Computed values

PbBi2SnO6 (space group R3) by r2SCAN -> static dielectric constant 42.8
MgZn7O8 (space group No. 156), (0001)-plane biaxial strain: -3% by PBEsol (remark: doubtful) -> static dielectric constant 9.0
Be4Zn4S5Se3 (space group P3m1) by PBEsol -> static dielectric constant 8.5
Li3Cl2At (space group No. 44) by r2SCAN -> static dielectric constant 5.5
BaInP (space group No. 156) by PBEsol (remark: doubtful) -> static dielectric constant 19.7
Ca2SnO4 (dicalcium stannate) (space group No. 55), 12 GPa by r2SCAN -> static dielectric constant 9.8
CsVOBrCl3 (space group No. 1), (100)-plane biaxial strain: +1% by PBEsol (remark: doubtful) -> static dielectric constant 7.4
Sr2Al2Si2P5N (space group No. 1) by PBEsol (remark: doubtful) -> static dielectric constant 15.6
RbScTe2 (space group R-3m), +0.5% uniaxial strain along [1-100] by PBEsol (remark: doubtful) -> static dielectric constant 16.1
ScTl2InCl6 (space group No. 146), +3% axial strain in the [1-100] direction by PBEsol -> static dielectric constant 15.1
CaMg5P4 (space group P-3m1) by r2SCAN -> static dielectric constant 17.0
InAl4SbAs4 (space group No. 44), (001)-plane biaxial strain: +0.5% by r2SCAN -> static dielectric constant 11.5
NaAlSe2 (space group No. 5), +2.4% axial strain in the [010] direction by PBEsol -> static dielectric constant 4.8
MgZn2O3 (space group No. 9) by PBEsol -> static dielectric constant 8.3
CaBiAsO6 (space group No. 149), (11-20)-plane biaxial strain: +1% by PBEsol -> static dielectric constant 12.5
BaTa2O6 (barium metatantalate) (space group No. 123) by PBEsol (remark: doubtful: two programs disagree under PBEsol) -> static dielectric constant 134.6; vs experiment: BaTa2O6 (phase not stated): static permittivity 22 (film)
Cs2SiS3 (space group C2/m), -1.5% uniaxial strain along [010] by PBEsol -> static dielectric constant 8.1
Na2YInO4 (space group P2/m), on the lattice of Na2YBiO4 by PBEsol -> static dielectric constant 18.9
Be2Zn2TeSe3 (space group No. 6), (100)-plane biaxial strain: -1% by PBEsol -> static dielectric constant 9.3
LiInSSe (space group No. 24), -1.5% axial strain in the [100] direction by r2SCAN -> static dielectric constant 8.0
ZnHfO3 (space group R3c) by PBEsol -> static dielectric constant 30.0
Na2Mg2AsSb (space group No. 99) by PBEsol (remark: doubtful) -> static dielectric constant 18.8
LaLuCu2O2Se2 (space group P4mm), +1% biaxial strain in the (100) plane by r2SCAN -> static dielectric constant 22.6
2H-gallium monophosphide, 2 GPa by r2SCAN -> static dielectric constant 10.9; vs experiment: GaP (zincblende, F-43m) at ambient pressure: static permittivity 11.1 (298 K)